{"formula": "W8OsSi18", "sg": "I4/mmm", "xc": "r2SCAN meta-GGA", "E_f [eV/atom]": -0.27}
{"formula": "NaZr6C2", "sg": "P-3m1", "xc": "r2SCAN meta-GGA", "E_f [eV/atom]": -0.42}